Simulation summary

| Compound | Symmetry | Case | Theory | Specific surface energy [J/m²] |
|---|---|---|---|---|
| Sr2ZnWO6 | I4/m | (100) surface, 8.3 Å film | PET-OMat-S+D3(BJ) (machine-learned potential) | 1.38 |